## HgHfN2 (P3m1)
PBEsol results
remark: without LO-TO splitting
highest phonon wavenumber at q = 0 (without LO–TO splitting): 659 cm^-1

## XeF2 (I4/mmm), at 8 GPa
rVV10 results
remark: without LO-TO splitting
highest phonon wavenumber at q = 0 (without LO–TO splitting): 477 cm^-1

## PbHgSe2 (R-3m)
PET-OMAD-S (machine-learned potential) results
remark: without LO-TO splitting
highest phonon wavenumber at q = 0 (without LO–TO splitting): 142 cm^-1

## SnTe2 (P-3m1)
LDA results
remark: without LO-TO splitting
highest phonon wavenumber at q = 0 (without LO–TO splitting): 147 cm^-1

## Ga6AlN3Sb4 (Imm2)
PET-OMAD-S (machine-learned potential) results
remark: without LO-TO splitting
highest phonon wavenumber at q = 0 (without LO–TO splitting): 458 cm^-1

## Sn4ZnCo2 (R-3m)
PBEsol results
remark: without LO-TO splitting
highest phonon wavenumber at q = 0 (without LO–TO splitting): 225 cm^-1

## Li6AsSb (P-6m2)
r2SCAN results
remark: without LO-TO splitting
highest phonon wavenumber at q = 0 (without LO–TO splitting): 463 cm^-1

## TiGe (Cmmm)
PBEsol results
remark: without LO-TO splitting
highest phonon wavenumber at q = 0 (without LO–TO splitting): 292 cm^-1

## Au2SbSe (R-3m)
PBEsol results
remark: without LO-TO splitting
highest phonon wavenumber at q = 0 (without LO–TO splitting): 152 cm^-1

## AuNi3O (Pm-3m)
PBEsol results
remark: without LO-TO splitting
highest phonon wavenumber at q = 0 (without LO–TO splitting): 527 cm^-1

## Ni3Ru (Pm-3m)
WC results
remark: without LO-TO splitting
highest phonon wavenumber at q = 0 (without LO–TO splitting): 240 cm^-1

## Al4GaAs5 (I-4m2)
PET-OMAD-S (machine-learned potential) results
remark: without LO-TO splitting
highest phonon wavenumber at q = 0 (without LO–TO splitting): 385 cm^-1

## NbPb2BiO6 (Amm2)
MACE-MPA-0 (machine-learned potential) results
remark: without LO-TO splitting
highest phonon wavenumber at q = 0 (without LO–TO splitting): 755 cm^-1

## AlAgNb4C2 (P-6m2)
PET-OMat-S (machine-learned potential) results
remark: without LO-TO splitting
highest phonon wavenumber at q = 0 (without LO–TO splitting): 639 cm^-1

## Y3RuPb3Ge2 (P-62m)
PBEsol results
remark: without LO-TO splitting
highest phonon wavenumber at q = 0 (without LO–TO splitting): 199 cm^-1

## GaNiSi2O6 (R3)
CHGNet 0.3.0 (machine-learned potential) results
remark: without LO-TO splitting
highest phonon wavenumber at q = 0 (without LO–TO splitting): 788 cm^-1

## GaV2C (R-3m)
HSE06 results
remark: without LO-TO splitting
highest phonon wavenumber at q = 0 (without LO–TO splitting): 727 cm^-1

## CrRbTeO6 (P312)
PET-OMat-S (machine-learned potential) results
remark: without LO-TO splitting
highest phonon wavenumber at q = 0 (without LO–TO splitting): 656 cm^-1

## WTeO6 (Cmmm)
MACE-MPA-0 (machine-learned potential) results
remark: without LO-TO splitting
highest phonon wavenumber at q = 0 (without LO–TO splitting): 921 cm^-1

## Ir2MgS6 (Cmmm)
MACE-MPA-0 (machine-learned potential) results
remark: without LO-TO splitting
highest phonon wavenumber at q = 0 (without LO–TO splitting): 402 cm^-1

## PtS (P42/mmc), +0.75% (001) biaxial strain
LDA results
remark: without LO-TO splitting
highest phonon wavenumber at q = 0 (without LO–TO splitting): 492 cm^-1

## HfZr4C4P (I4/mmm)
SevenNet-l3i5 (machine-learned potential) results
remark: without LO-TO splitting
highest phonon wavenumber at q = 0 (without LO–TO splitting): 605 cm^-1

## FeLiF6 (R-3)
PBEsol results
remark: without LO-TO splitting
highest phonon wavenumber at q = 0 (without LO–TO splitting): 712 cm^-1

## C10H6N2O4 (P-1), at a pressure of 3 GPa
PET-OMat-S+D3(BJ) (machine-learned potential) results
remark: without LO-TO splitting
highest phonon wavenumber at q = 0 (without LO–TO splitting): 3232 cm^-1